Calculated properties

tetragonal CHN (I4mm) by rev-vdW-DF2 (remark: doubtful) -> hole eff. mass (directional harmonic avg.) 2.788 m₀
V₅MnFe₄ (P4/mmm), (001) biaxial strain, ε = +1.5% by PBEsol -> net spin moment 0.29 Bohr magnetons per atom